DFT results

* Ca2InGaN2 [P4mm], at 3 GPa: r2SCAN volume per atom 16.5 Å^3/atom
* Al3B2As5 [I-4m2]: r2SCAN+rVV10 volume per atom 18.8 Å^3/atom
* barium triselenide (BaSe₃) [No. 127]: PET-OMat-S+D3(BJ) (machine-learned potential) arithmetic mean of the Voigt and Reuss shear moduli 22.82 GPa, VRH Young's modulus 58.56 GPa, relative total energy (P-421m phase taken as zero) 47.00 meV per atom, Poisson's ratio ν_H in the Hill approximation 0.283, polycrystalline longitudinal sound velocity 3.609 km/s, transverse sound velocity v_t of the polycrystalline aggregate 1.986 km/s
* Ti3MoGa2 [P4/mmm]: r2SCAN (remark: doubtful) c-axis Drude plasma frequency 1.574 eV
* rhombohedral antimony [No. 166], shear strain of +2.25% between the [1-100] and [0001] directions: LDA D(E) averaged from about 0.2 eV below to about 0.2 eV above E_F 0.070 states/eV per atom, strain energy per atom 1.783 meV per atom, stress in shear 0.844 GPa
* H₃F₂ [No. 1], pressure: 4.5 GPa: r2SCAN+D3(BJ) volume per atom 7.7 Å^3/atom
* Ni₂Fe₄Ti₃Hf₃ [No. 139]: HISS calculated bandgap energy 0.00 eV
* ZnPt₃CaSr [No. 160], pressure: 15 GPa: WC D(E) averaged from about 0.2 eV below to about 0.2 eV above E_F 0.251 states/eV per atom